Compound, Method, Remark, Result
"isolated Ag adatom on free-standing 1H-phase monolayer MoS2 with one S vacancy in the top surface, strained biaxially by +4% (tensile)", RPBE on r²SCAN+rVV10 geometries, the same calculation in r2SCAN+rVV10 missed its lab check, "depth of the deepest binding site below the free-atom energy (positive if bound) 1.87 eV; ETS (through-sheet penetration, free atom = 0) 2.32 eV; most favorable site energy, adatom on the perfect sheet as reference -1.78 eV; energy at the through-sheet saddle point with respect to an adatom on the defect-free sheet 2.41 eV"
one Mo atom on free-standing graphene with a single C vacancy under 4% biaxial tensile strain, HSE06+rVV10 on r²SCAN+rVV10 geometries, the same calculation in r2SCAN+rVV10 missed its lab check, "depth of the deepest binding site below the free-atom energy (positive if bound) 8.17 eV; ETS (through-sheet penetration, free atom = 0) -5.60 eV; most favorable site energy, adatom on the perfect sheet as reference -7.74 eV; energy at the through-sheet saddle point with respect to an adatom on the defect-free sheet -5.17 eV"
one Au atom on free-standing pristine graphene sheet under 4% biaxial tension, HSE06+rVV10 on r²SCAN+rVV10 geometries, the same calculation in r2SCAN+rVV10 missed its lab check, "depth of the deepest binding site below the free-atom energy (positive if bound) 0.38 eV; ETS (through-sheet penetration, free atom = 0) 9.05 eV"
single Na atom on freestanding monolayer 1H-WSe2 with one W and its six coordinating Se atoms removed, HSE06+rVV10 on r²SCAN+rVV10 geometries, the same calculation in r2SCAN+rVV10 missed its lab check; the empty opening is metastable, "depth of the deepest binding site below the free-atom energy (positive if bound) 3.12 eV; ETS (through-sheet penetration, free atom = 0) -2.91 eV; most favorable site energy, adatom on the perfect sheet as reference -2.39 eV; energy at the through-sheet saddle point with respect to an adatom on the defect-free sheet -2.18 eV"
"lone Sn adatom on a suspended 1T-PtSe2 sheet, one layer thick, with a single Pt vacancy", rev-vdW-DF2 on r²SCAN+rVV10 geometries, the same calculation in r2SCAN+rVV10 missed its lab check; the atom pulls one of the sheet's from its place; a much deeper state that heals the lattice may be missing; a lower state that displaces an atom of the sheet isn't counted, "depth of the deepest binding site below the free-atom energy (positive if bound) 3.68 eV; most favorable site energy, adatom on the perfect sheet as reference -1.98 eV"
one Mo atom on free-standing monolayer 1H-MoS2 with Re in place of one Mo, HSE06+rVV10 on r²SCAN+rVV10 geometries, the same calculation in r2SCAN+rVV10 missed its lab check; a lower state that displaces an atom of the sheet isn't counted, "depth of the deepest binding site below the free-atom energy (positive if bound) 2.70 eV; most favorable site energy, adatom on the perfect sheet as reference -1.49 eV"
one Sn atom on free-standing graphene with a divacancy whose 4 rim atoms are each terminated by one H, r²SCAN+rVV10, this method missed its lab check, "depth of the deepest binding site below the free-atom energy (positive if bound) 1.16 eV; ETS (through-sheet penetration, free atom = 0) 1.73 eV; formation energy at the most stable site, referenced to bulk Sn 2.23 eV; energy of the penetration transition state referenced to bulk Sn 5.12 eV; most favorable site energy, adatom on the perfect sheet as reference -0.70 eV; energy at the through-sheet saddle point with respect to an adatom on the defect-free sheet 2.19 eV"
one Ir atom on a free-standing 1H-WSe2 sheet with an O impurity on one Se site of the upper surface, r²SCAN+rVV10, this method missed its lab check, "depth of the deepest binding site below the free-atom energy (positive if bound) 3.03 eV; formation energy at the most stable site, referenced to bulk Ir 4.55 eV; most favorable site energy, adatom on the perfect sheet as reference -0.48 eV"